compound; symmetry; functional; excess enthalpy over a mechanical mixture of Pm-3 V6GeSi and Pm-3 V6SnSi [meV per atom]
ordered V3Sn0.25Ge0.25Si0.5; No. 202; GGA-PBE; -4.548